rhombohedral Ni₃CoP₈ [R3̄, No. 148], (0001)-oriented surface, no spin by r2SCAN => E_surf 1.38 J/m2
Mg2TaN3 [C2/m] by r2SCAN => computed band gap 1.54 eV